{"compound": "orthorhombic BaLuCuTe3", "space_group": "Cmcm", "method": "PET-OMAD-S (machine-learned potential)", "formation energy [eV/atom]": -1.1}
{"compound": "monoclinic Li2MnZrSe4", "space_group": "P2/m", "system": "FM spin arrangement", "method": "GGA-PBEsol", "formation energy [eV/atom]": -1.1}
{"compound": "trigonal Ti2TaV3C4", "space_group": "P-3m1", "method": "MACE-MPA-0 (machine-learned potential)", "formation energy [eV/atom]": -0.5}
{"compound": "rhombohedral SrHgS2O8", "space_group": "R-3", "method": "r²SCAN", "formation energy [eV/atom]": -1.8}
{"compound": "cubic TiNiPtAl", "space_group": "F-43m", "method": "r²SCAN", "formation energy [eV/atom]": -0.8}
{"compound": "rhombohedral Y3C2", "space_group": "R-3m", "method": "GGA-PBEsol", "formation energy [eV/atom]": -0.3}
{"compound": "RbCrSe2", "space_group": "C2/c", "method": "GGA-PBEsol", "formation energy [eV/atom]": -0.7}
{"compound": "RhNiSi3Ge", "space_group": "P21/m", "method": "optPBE-vdW", "remark": "doubtful: it includes the strain energy of another functional's geometry", "formation energy [eV/atom]": -0.3}
{"compound": "tetragonal Zr2VReGe2", "space_group": "P-4m2", "method": "GGA-PBEsol", "formation energy [eV/atom]": -0.6}
{"compound": "trigonal SnWMoS6", "space_group": "P3m1", "method": "PET-OMat-S (machine-learned potential)", "remark": "doubtful: it includes the strain energy of another functional's geometry", "formation energy [eV/atom]": -0.4}
{"compound": "triclinic C16H48Ge4In2P2", "space_group": "P-1", "method": "rVV10", "formation energy [eV/atom]": -0.2}
{"compound": "rhombohedral Sn7SSe4Te2", "space_group": "R-3m", "method": "GGA-PBEsol", "formation energy [eV/atom]": -0.4}
{"compound": "Nb3Cu", "space_group": "Cmmm", "method": "SevenNet-0 (machine-learned potential)", "formation energy [eV/atom]": 0.1}
{"compound": "monoclinic LaZnSn2", "space_group": "P21/m", "method": "optB88-vdW", "remark": "doubtful: it includes the strain energy of another functional's geometry", "formation energy [eV/atom]": -0.4}
{"compound": "rhombohedral PbZrN2", "space_group": "R-3m", "method": "SevenNet-0 (machine-learned potential)", "formation energy [eV/atom]": -0.6}
{"compound": "orthorhombic Y2Nb3VGe4", "space_group": "C222", "method": "r²SCAN", "formation energy [eV/atom]": -0.7}